* bare Cu(111), reaction [CH3O3S]* + Ru(tmm)(CO)3 → [CH3O3S]Ru(tmm)(CO)2* + CO (Ru(tmm)(CO)3 = tricarbonyl(trimethylenemethane)ruthenium) at a full inhibitor layer of methanesulfonic acid (bound by MeSO3H → CH3SO3* + ½ H2; 5.4 per nm²), 1.48 nm² cell, gas at 10 Pa: transition-state theory on rev-vdW-DF2//r²SCAN+rVV10 (remark: not checked against measurements; an unconfirmed saddle; the reference layer relaxed to a lower form; with estimated vibrations) Arrhenius activation energy of the reaction from the adsorbed state at 250 °C 1.87 eV, log k (base 10, k in s⁻¹) for the surface reaction from the adsorbed state at 250 °C -5.0, decadic logarithm of the reverse reaction rate constant, k in s⁻¹, at 250 °C 7.5, log10 of the reaction probability per surface collision at 250 °C -19.6
* Pt adatom on free-standing 1H-MoS2 monolayer with a Mo monovacancy: r²SCAN+rVV10 (remark: not checked against measurements; a trap on the path costs more to leave; leaving the opening costs more) activation energy for penetration of the sheet from the site where it lands 0.00 eV
* amorphous ternary oxide containing indium and gallium in a mole ratio of 2 to 1, O atom (neighbours Ga at 1.91 Å (which has 4 O), Ga at 1.92 Å (4 O), In at 2.24 Å (6 O), In at 2.26 Å (6 O)), quenched structure 1, no defects: LAK ΔSCF on r²SCAN geometries (remark: not checked against measurements; a learned potential made the glass) O 1s binding energy relative to the average for oxygen in the defect-free film 0.96 eV
* a free-standing (100) film of 6 cation layers cut from rutile (P42/mnm) TiO2, 2×2 cell, with 2 × (O added as a peroxide) on each face per 54 Å² cell: LDA on r²SCAN+rVV10 geometries (remark: not checked against measurements) surface energy (mean of both faces, relative to the crystal and free O2 at 0 K) 1.05 J/m2, surface peroxide formation energy E_f per extra O atom (bare slab reference, O2 reservoir, negative if favorable) -0.038 eV, absolute vacuum-level difference between the two surfaces 0.02 eV
* otherwise clean silicon (001)-(2×1) surface whose top atomic layer is germanium, reaction H* + H* → H2(g) (recombinative desorption) at neighbouring atoms of two dimers in one row (Ge-H and Ge-H), slab model with a 2.36 nm² lateral cell: transition-state theory on RPBE//r²SCAN+rVV10 (remark: r2SCAN+rVV10 missed its lab check on barriers; a state with two lone dangling bonds may have a lower, spin-polarized form) log10 of the rate constant in s⁻¹ from the start of the path at 400 °C 4.0, log10 of the rate constant in s⁻¹ from the start of the path at 600 °C 6.2, log10 of the rate constant in s⁻¹ from the start of the path at 800 °C 7.5, log10 of the rate constant in s⁻¹ from the start of the path at 1000 °C 8.4
* bare Ag(111) substrate, ordered monolayer of the carboxylic acid C9H18O2 (R-COOH → RCOO* + ½ H2, R = octyl), Γ = 5.56 molecules nm⁻², 2/cell: rev-vdW-DF2 N_gauche in the tails 0 per cell, avg. no. of bonds to substrate 2.5 per molecule, average O–Ag bond length (molecule–surface) 2.31 Å
* fluorinated α-Al2O3 (0001) surface with an F coverage of 15.3 nm⁻², reaction Al* + 3 F* + HCl(g) → Al vacancy + AlF2Cl(g) + HF(g) at a top Al atom (originally bonded to 3 O and 3 F), periodic surface cell, 1.37 nm² in area: rev-vdW-DF2//r²SCAN+rVV10 (remark: r2SCAN+rVV10 missed its lab check on which materials etch) overall reaction energy, normalized per atom removed 4.24 eV
* gaseous BMe3(AsH3): PBE0-D3(BJ) μ 0.20 D, HOMO eigenvalue -7.91 eV, calculated HOMO-LUMO energy gap 7.47 eV, ZPVE 356.0 kJ mol⁻¹, standard entropy S° at 298 K 447 J/(mol K), harmonic ν̃ of the most intense IR band 1326 cm-1
* CH2CNCH2 on Al-terminated RuAl(100): r²SCAN+rVV10//rev-vdW-DF2 (remark: the same calculation in rev-vdW-DF2 missed its lab check) formation energy E_f with respect to gaseous CH4, NH3 and H2 3.72 eV
* CH3C(C)C(a) → CH3CC(a) + C(a) on the ruthenium (0001) surface: harmonic transition-state theory on r²SCAN+rVV10//rev-vdW-DF2 (remark: the same calculation in rev-vdW-DF2 missed its lab check on barriers) log10(kf/s⁻¹) at 200 °C 5.1, log10(kf/s⁻¹) at 300 °C 6.6, log10(kf/s⁻¹) at 400 °C 7.6, base-10 logarithm of the per-site reverse rate constant in s⁻¹ at 300 °C and unit coverages 2.2
* loss of I⁻ from FeI2(CO) on gas-phase electron attachment to leave neutral FeI(CO): CCSD(T)//ωB97X-D3(BJ) (remark: not checked against measurements) thermodynamic threshold energy at 0 K -0.71 eV
* amorphous Ga-Zn oxide (Ga:Zn = 2:1), O atom (bonded to 3 Ga; 2.93 Å from the defect) at interstitial H (charge -1; as H on metal; nearest metals Ga at 1.6 Å, Zn at 1.8 Å, Ga at 2.9 Å, Ga at 3.2 Å and Zn at 3.2 Å): LAK on r²SCAN geometries (remark: such values missed their lab check; a learned potential made the glass; usually not the lowest form at this charge; includes a lasting rearrangement of the glass) C_Q(¹⁷O) 4.76 MHz
* gas-phase reaction SeH(hmds) → Se + SiMe3(NHSiMe3), hmds: bis(trimethylsilyl)amido: PBE0-D3(BJ) transition-state imaginary wavenumber (magnitude) 1462 cm-1, Se-H distance of the breaking bond at the TS 1.563 Å, Se-N distance of the breaking bond at the TS 2.030 Å, N-H distance of the forming bond at the TS 1.433 Å
* InGaZnO4 in a low-density amorphous state at 4.75 g/cm³, O atom (bonded to 3 In and 1 Zn at 2.10 to 2.43 Å), quenched structure 3, no defects: HSE06 on r²SCAN geometries (remark: such values missed their lab check; a learned potential made the glass) C_Q(¹⁷O) 3.15 MHz
* unsupported (101) nanosheet comprising 12 cationic layers of orthorhombic Pca21-Hf0.5Zr0.5O2, c-axis polarization, alternating hafnium and zirconium planes, uptake of 1 OH⁻ per 37 Å² on the positive face and as many H⁺ on the negative face: LDA on r²SCAN+rVV10 geometries (remark: not checked against measurements; sensitive to the arrangement of H) E_vac(P+ face) − E_vac(P− face) 0.31 eV
* substitutional F at the O site in a-InGaZnO with In:Ga:Zn = 2:1:1, at an O site with original Zn–O bonds of 1.91 and 1.95 Å and In–O bonds of 2.18 and 2.28 Å: DD-PBE0 (remark: a learned potential made the glass; not checked against measurements; one site in one model; includes a lasting rearrangement of the glass) (+1/−1) level's depth below the conduction band minimum -0.76 eV